Simulation summary

crystal; symmetry; case; theory; remark; magnetic moment per atom [μ_B/atom]; observed
hexagonal Pd3Co5; P-6m2; +0.5% uniaxial strain along [0001]; DFT-PBE; -; 1.19; -
spinel Fe2CoO4; Fd-3m; -; DFT-PBEsol; doubtful: the run may have ended in a false, metastable or unconverged electronic or spin state; 0.71; saturation moment per atom 0.529 μB (spinel, 0 K)
cubic CoMn; Pm-3m; -; DFT-PBEsol; -; 2.00; -
rhombohedral Co2RhIr; R-3m; -; DFT (LDA); -; 0.97; -
trigonal CrZrHfN3; P3m1; +1.5% uniaxial strain along [1-100], other dimensions held; hybrid DFT (HSE06); -; 0.00; -
RuNi6Al; P4/mmm; +0.8% uniaxial strain along [110]; DFT-PBE; -; 0.46; -
Hf2CoNiSi2; R3m; -0.5% uniaxial strain along [0001]; DFT-PBEsol; -; 0.09; -
CoPt3AgCd3; P4mm; on the lattice of CoNi3AgCd3; DFT-PBE; -; 0.20; -